Crystal & System & Theory & Remark & Result \\
\hline
Cr at the coincidence interface of Ru(0001) with β-Si3N4(0001) & one solute atom per 1.58 nm², matched at 25:3 surface cells, rotated by 30°, Si3N4 strained by 2.6% and 2.6% & r2SCAN & this method missed its lab check; an idealized interface, with no sites tried inside the Si3N4; the fracture surfaces are metastable; includes a transfer of charge that parted faces wouldn't have & Rice-Wang change in the work of separation per solute atom (negative if embrittling) (solute on the Si3N4 fracture surface) 0.22 eV; change in the work of separation per area (solute on the Si3N4 fracture surface) 0.02 J/m² \\
Mn substituting for Mo at the coincidence interface of tetragonal MoSi$_{2}$(110) with Ti-terminated TiN(111) & one solute atom per 0.71 nm², with TiN strained 0.9% and 0.6% to fit a 4:9 surface-cell match at 0.1° rotation & PBEsol & the same calculation in r2SCAN missed its lab check; an idealized interface, with no sites tried inside the TiN; the conductor would break within itself first & Rice-Wang change in the work of separation per solute atom (negative if embrittling) (solute on the MoSi2 fracture surface) -0.30 eV \\
Ru at the Mo/TaN coincidence phase boundary, (110) plane of Mo against the Ta-terminated (0001) plane of WC-type TaN & one solute atom per 1.05 nm², with TaN strained 1.4% and -0.7% to fit a 15:14 surface-cell match at 0.4° rotation & RPBE & the same calculation in r2SCAN missed its lab check; an idealized interface, with no sites tried inside the TaN & Rice-Wang change in the work of separation per solute atom (negative if embrittling) (solute on the Mo fracture surface) -0.05 eV \\
interstitial O at the Σ3 (112)[1-10] symmetric tilt grain boundary in rock-salt TiN & one solute per 0.88 nm² of boundary area & PBEsol & not checked against measurements & Rice-Wang change in the work of separation per solute atom (negative if embrittling) (solute left where the cleavage finds it) 1.11 eV \\